Q: What does rev-vdW-DF2 give for a nanosheet of Cu$_{2}$MoCl$_{6}$ (R$\bar{3}$) (layer count 2)?
A: The WF is 5.8 eV.

Task: estimate the HSE06 result for a (010)-cut slab of NiCu$_{2}$Al$_{2}$ (~7 Å slab cut parallel to {001} of the tetragonal parent structure, with Ga occupying the outermost Al sites).
Answer: WF 4.4 eV